LAK ΔSCF on r²SCAN geometries run on a-In-Zn-O (cation ratio In:Zn = 5:1), In atom (with a share of the trapped electrons; neighbours O at 2.09, 2.22, 2.25, 2.37 and 2.40 Å; nearest metal In at 2.89 Å; 3.95 Å from the defect) at interstitial H (charge -1; as a hydroxyl; nearest metals In at 2.5 Å, In at 2.5 Å, In at 2.6 Å, In at 2.9 Å and In at 2.9 Å) (remark: not checked against measurements; a learned potential made the glass; the structure isn't a minimum in HSE06; it may ionize in a larger cell; metals trap two of the electrons, and in HSE06 such forms are almost never as stable as charge +1; includes a lasting rearrangement of the glass; without the cell's charged background, about 0.2 eV higher per unit of positive charge) finished: XPS chemical shift ΔEb of the In 3d level relative to its mean in the defect-free film = -0.54 eV
HSE06 ΔSCF on r²SCAN geometries run on amorphous In-Ga-Zn oxide (In:Ga:Zn = 5:1:6), metal with a share of the trapped electrons at an O vacancy holding one H (charge -1; with two electrons trapped on metals) (remark: not checked against measurements; a learned potential made the glass; without the cell's charged background, about 0.2 eV higher per unit of positive charge; most sites may ionize in a larger cell; some sites aren't minima in HSE06; some sites include a lasting rearrangement of the glass; most sites are probably less stable than at charge +1) finished: mean In 3d core-level binding-energy shift over 29 In sites (relative to the In mean in the defect-free film) = -0.40 eV, In 3d BE shift vs. the defect-free film's In mean (lowest of 29 In sites) = -1.07 eV, In 3d BE shift vs. the defect-free film's In mean (highest of 29 sites occupied by In) = 0.23 eV, In 3d ⟨ΔEb⟩ over the 10 sites with bonds to 3 O (zero at the mean In binding energy of the film without defects) = -0.34 eV, chemical shift of the In 3d binding energy with respect to its average in the defect-free film, averaged over the 5 In atoms bound to 3 O and 1 H = -0.45 eV, In 3d ⟨ΔEb⟩ over the 11 sites with bonds to 4 O (zero at the mean In binding energy of the film without defects) = -0.45 eV
LAK ΔSCF on r²SCAN geometries run on amorphous indium gallium zinc oxide with an atomic ratio of In:Ga:Zn = 2:3:1, In atom (with a share of the trapped electrons; neighbours O at 2.15, 2.20, 2.33 and 2.57 Å; nearest metal In at 2.88 Å; 3.06 Å from the defect) at interstitial H (charge -1; as a hydroxyl; nearest metals Ga at 2.4 Å, Ga at 2.8 Å, Zn at 2.8 Å, In at 2.9 Å and In at 3.1 Å) (remark: not checked against measurements; a learned potential made the glass; it may ionize in a larger cell; metals trap two of the electrons, and in HSE06 such forms are almost never as stable as charge +1; includes a lasting rearrangement of the glass; without the cell's charged background, about 0.2 eV higher per unit of positive charge) finished: XPS chemical shift ΔEb of the In 3d level relative to its mean in the defect-free film = -0.65 eV
LAK ΔSCF on r²SCAN geometries run on amorphous In-Ga-Zn oxide (In:Ga:Zn = 3:2:1), In atom (with a share of the trapped electrons; neighbours O at 2.15, 2.23, 2.23 and 2.33 Å; nearest metal Zn at 2.97 Å; 1.74 Å from the defect) at an O vacancy (charge 0; the missing O was bonded to 1 In, 1 Ga and 2 Zn; nearest metals In at 1.7 Å, Zn at 1.9 Å, Zn at 2.2 Å, Ga at 2.6 Å and In at 3.6 Å) (remark: not checked against measurements; a learned potential made the glass; includes a lasting rearrangement of the glass) finished: XPS chemical shift ΔEb of the In 3d level relative to its mean in the defect-free film = -0.34 eV
HSE06 ΔSCF on r²SCAN geometries run on a-In-Ga-O (cation ratio In:Ga = 2:1), In atom (neighbours O at 2.05, 2.11, 2.18, 2.20, 2.26 and 2.58 Å; nearest metal Ga at 3.11 Å; 2.55 Å from the defect) at interstitial H (charge +1; as a hydroxyl; nearest metals In at 2.5 Å, In at 2.6 Å, Ga at 2.6 Å, In at 3.0 Å and In at 3.3 Å) (remark: not checked against measurements; a learned potential made the glass; without the cell's charged background, about 0.2 eV higher per unit of positive charge) finished: XPS chemical shift ΔEb of the In 3d level relative to its mean in the defect-free film = 0.23 eV
HSE06 ΔSCF on r²SCAN geometries run on amorphous-phase In2O3, In atom (with a share of the trapped electrons; neighbours O at 2.12, 2.13, 2.19 and 2.38 Å; nearest metal In at 2.77 Å; 4.03 Å from the defect) at interstitial H (charge -1; as a hydroxyl; nearest metals In at 2.7 Å, In at 2.8 Å, In at 2.9 Å, In at 3.2 Å and In at 3.7 Å) (remark: not checked against measurements; a learned potential made the glass; metals trap two of the electrons, and in HSE06 such forms are almost never as stable as charge +1; without the cell's charged background, about 0.2 eV higher per unit of positive charge) finished: XPS chemical shift ΔEb of the In 3d level relative to its mean in the defect-free film = -0.10 eV
PBEsol ΔSCF on HSE06 geometries run on amorphous Al2O3/amorphous In3GaZn2O8 heterostructure, In atom (bonded to 4 O at 2.06 to 2.22 Å and 1 N at 2.16 Å; bonded to the added N; 6.4 Å into the amorphous In3GaZn2O8 from the interface) at an O vacancy with added N (charge -1; 6.8 Å into the amorphous In3GaZn2O8 from the interface) in a stack (remark: atoms' shifts narrowly missed their lab check; one small model of the interface; includes a wider rearrangement of the stack) finished: In 3d core-level shift with respect to the mean binding energy in the interior of a-In3GaZn2O8 without the defect = -0.53 eV, initial-state contribution to the In 3d core-level shift relative to the mean line position inside defect-free amorphous In3GaZn2O8 = -0.43 eV, final-state relaxation component of the indium 3d photoemission shift from the average line inside the amorphous In3GaZn2O8 before the defect is introduced = -0.10 eV
HSE06 ΔSCF on r²SCAN geometries run on amorphous InGaZnO4 of low density (4.75 g/cm³), In atom (neighbours O at 2.07, 2.10, 2.17, 2.17 and 2.41 Å; nearest metal Zn at 3.06 Å; 2.32 Å from the defect) at an O vacancy (charge +2; the missing O was bonded to 2 In and 1 Ga; nearest metals Ga at 2.1 Å, In at 2.3 Å, In at 3.2 Å, In at 3.2 Å and Zn at 4.0 Å) (remark: not checked against measurements; a learned potential made the glass; includes a lasting rearrangement of the glass; without the cell's charged background, about 0.2 eV higher per unit of positive charge) finished: XPS chemical shift ΔEb of the In 3d level relative to its mean in the defect-free film = 0.49 eV
LAK ΔSCF on r²SCAN geometries run on amorphous indium gallium zinc oxide with an atomic ratio of In:Ga:Zn = 2:1:1, In atom (with a share of the trapped electrons; neighbours O at 2.11, 2.16, 2.27 and 2.48 Å; nearest metal In at 2.82 Å; 3.01 Å from the defect) at an O vacancy (charge 0; the missing O was bonded to 2 In, 1 Ga and 1 Zn; nearest metals Ga at 2.2 Å, Zn at 2.2 Å, In at 2.3 Å, In at 2.6 Å and In at 3.0 Å) (remark: not checked against measurements; a learned potential made the glass; includes a lasting rearrangement of the glass) finished: XPS chemical shift ΔEb of the In 3d level relative to its mean in the defect-free film = -0.50 eV
HSE06 ΔSCF on r²SCAN geometries run on amorphous indium gallium zinc oxide with an atomic ratio of In:Ga:Zn = 1:1:4, In atom (with a share of the trapped electrons; neighbours O at 2.16, 2.20, 2.29, 2.40 and 2.55 Å; nearest metal Zn at 2.65 Å; 5.23 Å from the defect) at interstitial H (charge -1; as a hydroxyl; nearest metals Ga at 2.4 Å, Ga at 2.6 Å, Ga at 2.6 Å, Zn at 2.7 Å and Zn at 2.8 Å) (remark: not checked against measurements; a learned potential made the glass; it may ionize in a larger cell; metals trap two of the electrons, and in HSE06 such forms are almost never as stable as charge +1; includes a lasting rearrangement of the glass; without the cell's charged background, about 0.2 eV higher per unit of positive charge) finished: XPS chemical shift ΔEb of the In 3d level relative to its mean in the defect-free film = -0.88 eV
LAK ΔSCF on r²SCAN geometries run on a-In-Ga-O (cation ratio In:Ga = 1:2), In atom (with a share of the trapped electrons; neighbours O at 2.13, 2.14, 2.22 and 2.25 Å; H at 2.33 Å; nearest metal Ga at 2.62 Å; 1.63 Å from the defect) at an O vacancy holding one H (charge -1; as H on metal; the missing O was bonded to 2 In and 1 Ga; nearest metals In at 1.6 Å, Ga at 1.8 Å, In at 2.5 Å, Ga at 3.1 Å and Ga at 3.3 Å) (remark: not checked against measurements; a learned potential made the glass; metals trap two of the electrons, and in HSE06 such forms are almost never as stable as charge +1; without the cell's charged background, about 0.2 eV higher per unit of positive charge) finished: XPS chemical shift ΔEb of the In 3d level relative to its mean in the defect-free film = -0.56 eV
r²SCAN ΔSCF run on a-In-Ga-O (cation ratio In:Ga = 3:1), In atom (neighbours O at 2.05, 2.10, 2.11, 2.12 and 2.32 Å; nearest metal In at 3.08 Å; 2.45 Å from the defect) at an O vacancy (charge +2; the missing O was bonded to 2 In and 1 Ga; nearest metals Ga at 2.3 Å, In at 2.5 Å, In at 2.5 Å, Ga at 2.6 Å and In at 2.9 Å) (remark: not checked against measurements; a learned potential made the glass; without the cell's charged background, about 0.2 eV higher per unit of positive charge) finished: XPS chemical shift ΔEb of the In 3d level relative to its mean in the defect-free film = 0.79 eV
HSE06 ΔSCF on r²SCAN geometries run on amorphous indium gallium zinc oxide with an atomic ratio of In:Ga:Zn = 3:1:2, nearest metal to an H on metal at an O vacancy holding two H (charge 0) (remark: not checked against measurements; a learned potential made the glass; some sites include a lasting rearrangement of the glass) finished: mean In 3d core-level binding-energy shift over 8 In sites (relative to the In mean in the defect-free film) = 0.13 eV, In 3d BE shift vs. the defect-free film's In mean (lowest of 8 In sites) = -0.20 eV, In 3d BE shift vs. the defect-free film's In mean (highest of 8 sites occupied by In) = 0.44 eV, 1σ spread of the In 3d core-level binding-energy shift over 8 sites where that atom is In = 0.19 eV, chemical shift of the In 3d binding energy with respect to its average in the defect-free film, averaged over the 3 In atoms bound to 4 O and 1 H = 0.14 eV, chemical shift of the In 3d binding energy with respect to its average in the defect-free film, averaged over the 3 In atoms bound to 5 O and 1 H = 0.15 eV
r²SCAN ΔSCF run on amorphous indium gallium zinc oxide with an atomic ratio of In:Ga:Zn = 2:1:3, In atom (neighbours O at 2.08, 2.08, 2.15, 2.23 and 2.25 Å; nearest metal Ga at 2.91 Å; 2.35 Å from the defect) at an O vacancy (charge +2; the missing O was bonded to 2 In and 1 Zn; nearest metals In at 2.3 Å, In at 2.5 Å, Zn at 2.8 Å, Ga at 2.9 Å and Ga at 3.0 Å) (remark: not checked against measurements; a learned potential made the glass; without the cell's charged background, about 0.2 eV higher per unit of positive charge) finished: XPS chemical shift ΔEb of the In 3d level relative to its mean in the defect-free film = 0.25 eV
HSE06 ΔSCF run on amorphous SiO2/amorphous InGaZnO4 heterostructure, In atom (bonded to 3 O at 2.00 to 2.27 Å and 1 N at 2.09 Å; bonded to the added N; 0.1 Å into the amorphous SiO2 from the interface) at an O vacancy with added N (charge -1; 1.3 Å into the amorphous InGaZnO4 from the interface) in a stack (remark: atoms' shifts narrowly missed their lab check; one small model of the interface) finished: ΔBE (In 3d, same atom, with defect minus without) = -0.55 eV
HSE06 ΔSCF on r²SCAN geometries run on amorphous indium gallium zinc oxide with an atomic ratio of In:Ga:Zn = 2:1:2, In atom (with a share of the trapped electrons; neighbours O at 2.21, 2.22, 2.34 and 2.64 Å; nearest metal Ga at 3.09 Å; 1.89 Å from the defect) at an O vacancy (charge 0; the missing O was bonded to 2 In and 1 Zn; nearest metals In at 1.9 Å, Zn at 2.3 Å, Zn at 2.6 Å, In at 2.7 Å and Zn at 3.2 Å) (remark: not checked against measurements; a learned potential made the glass; it may ionize in a larger cell) finished: XPS chemical shift ΔEb of the In 3d level relative to its mean in the defect-free film = -0.86 eV
r²SCAN ΔSCF run on ZB indium phosphide, gold substituting for indium (Au_In), charge -2, atom: In with 4 P at 2.52 to 2.58 Å, 4.1 Å from the defect (remark: such values missed their lab check, which had only other elements; one k-point can split like atoms by about 0.3 eV) finished: ΔBE(In 3d) vs. defect-free bulk = -0.61 eV, In 3d BE shift due to initial-state effects, relative to the perfect lattice = -0.58 eV, final-state relaxation contribution to the In 3d BE shift from the perfect-lattice value = -0.03 eV
HSE06 ΔSCF on r²SCAN geometries run on amorphous In-Ga-Zn oxide (In:Ga:Zn = 1:3:2), In atom (with a share of the trapped electrons; neighbours O at 2.07, 2.19 and 2.20 Å; nearest metal Ga at 2.54 Å; 2.72 Å from the defect) at interstitial H (charge -1; as a hydroxyl; nearest metals Ga at 2.4 Å, Ga at 2.7 Å, Ga at 2.7 Å, In at 2.7 Å and In at 2.8 Å) (remark: not checked against measurements; a learned potential made the glass; metals trap two of the electrons, and in HSE06 such forms are almost never as stable as charge +1; without the cell's charged background, about 0.2 eV higher per unit of positive charge) finished: XPS chemical shift ΔEb of the In 3d level relative to its mean in the defect-free film = -0.16 eV
HSE06 ΔSCF on r²SCAN geometries run on amorphous indium gallium zinc oxide with an atomic ratio of In:Ga:Zn = 5:1:3, In atom (with a share of the trapped electrons; neighbours O at 2.15, 2.26, 2.27, 2.31 and 2.49 Å; nearest metal Zn at 2.87 Å; 2.91 Å from the defect) at interstitial H (charge -1; as a hydroxyl; nearest metals Zn at 2.3 Å, Zn at 2.4 Å, In at 2.5 Å, Zn at 2.7 Å and Ga at 2.8 Å) (remark: not checked against measurements; a learned potential made the glass; the structure isn't a minimum in HSE06; it may ionize in a larger cell; metals trap two of the electrons, and in HSE06 such forms are almost never as stable as charge +1; includes a lasting rearrangement of the glass; without the cell's charged background, about 0.2 eV higher per unit of positive charge) finished: XPS chemical shift ΔEb of the In 3d level relative to its mean in the defect-free film = -0.66 eV
HSE06 ΔSCF on r²SCAN geometries run on a-In-Zn-O (cation ratio In:Zn = 1:2), In atom (with a share of the trapped electrons; neighbours O at 2.10, 2.13, 2.17 and 2.18 Å; nearest metal In at 2.91 Å; 2.94 Å from the defect) at interstitial H (charge -1; as a hydroxyl; nearest metals Zn at 2.5 Å, Zn at 2.6 Å, Zn at 2.7 Å, Zn at 2.8 Å and Zn at 2.9 Å) (remark: not checked against measurements; a learned potential made the glass; it may ionize in a larger cell; metals trap two of the electrons, and in HSE06 such forms are almost never as stable as charge +1; includes a lasting rearrangement of the glass; without the cell's charged background, about 0.2 eV higher per unit of positive charge) finished: XPS chemical shift ΔEb of the In 3d level relative to its mean in the defect-free film = -0.47 eV
HSE06 ΔSCF on r²SCAN geometries run on amorphous indium gallium zinc oxide with an atomic ratio of In:Ga:Zn = 3:1:1, In atom (neighbours O at 2.11, 2.15, 2.18, 2.21 and 2.36 Å; H at 1.84 Å; nearest metal Ga at 3.14 Å; 1.84 Å from the defect) at an O vacancy with one H 3.6 Å away (charge -1; as H on metal; the missing O was bonded to 3 In; the metals nearest to the vacant site are Ga at 1.7 Å, In at 1.7 Å, In at 2.3 Å, In at 3.1 Å and In at 3.1 Å) (remark: not checked against measurements; a learned potential made the glass; it may ionize in a larger cell; metals trap two of the electrons, and in HSE06 such forms are almost never as stable as charge +1; without the cell's charged background, about 0.2 eV higher per unit of positive charge) finished: XPS chemical shift ΔEb of the In 3d level relative to its mean in the defect-free film = -0.08 eV
HSE06 ΔSCF on r²SCAN geometries run on a-In-Ga-O (cation ratio In:Ga = 1:1), In atom (with a share of the trapped electrons; neighbours O at 2.05, 2.18, 2.19, 2.24 and 2.26 Å; nearest metal Ga at 2.80 Å; 2.08 Å from the defect) at an O vacancy (charge 0; the missing O was bonded to 3 In and 1 Ga; nearest metals Ga at 1.6 Å, In at 2.1 Å, In at 2.6 Å, In at 2.6 Å and Ga at 3.6 Å) (remark: not checked against measurements; a learned potential made the glass) finished: XPS chemical shift ΔEb of the In 3d level relative to its mean in the defect-free film = -0.45 eV
PBEsol ΔSCF on HSE06 geometries run on amorphous Al2O3/amorphous InGaZnO4 heterostructure, In atom (bonded to 4 O at 2.03 to 2.17 Å; 3.7 Å from the defect's centre; 0.5 Å into the amorphous InGaZnO4 from the interface) at an O vacancy with added N (charge +5; 3.5 Å into the amorphous InGaZnO4 from the interface) in a stack (remark: atoms' shifts narrowly missed their lab check; one small model of the interface; includes a wider rearrangement of the stack; an unsure alignment; atoms move off their sites; the defect has rebonded away from its first site; a final state kept from drawing electrons into an empty level) finished: In 3d core-level shift with respect to the mean binding energy in the interior of a-InGaZnO4 without the defect = 1.52 eV, initial-state contribution to the In 3d core-level shift relative to the mean line position inside defect-free amorphous InGaZnO4 = 1.57 eV, final-state relaxation component of the indium 3d photoemission shift from the average line inside the amorphous InGaZnO4 before the defect is introduced = -0.05 eV
LAK ΔSCF on r²SCAN geometries run on a-In-Zn-O (cation ratio In:Zn = 2:1), In atom (neighbours O at 2.01, 2.07, 2.12, 2.17 and 2.40 Å; nearest metal In at 2.93 Å; 2.29 Å from the defect) at an O vacancy (charge +2; the missing O was bonded to 3 In; nearest metals In at 2.3 Å, In at 2.3 Å, In at 2.4 Å, Zn at 3.1 Å and In at 3.6 Å) (remark: not checked against measurements; a learned potential made the glass; without the cell's charged background, about 0.2 eV higher per unit of positive charge) finished: XPS chemical shift ΔEb of the In 3d level relative to its mean in the defect-free film = 0.08 eV